crystal	method	minimum interfacial distance [angstrom]
CuS(0001) [P6<sub>3</sub>/mmc]/Cu(110) [Fm-3m] stack, coincidence cell 3	r²SCAN+rVV10	2.18